| crystal | space group | method | formation energy [eV/atom] |
|---|---|---|---|
| SrAlLaIn | P4mm | DFT (PBEsol) | -0.34 |